Calculated properties

Q: What does LDA give for Ba4Si7Ge in C2 (remark: doubtful: it includes the strain energy of another functional's geometry)?
A: The excess enthalpy over a mechanical mixture of I41/amd BaGe₂ and I41/amd BaSi₂ is 1.456 meV per atom.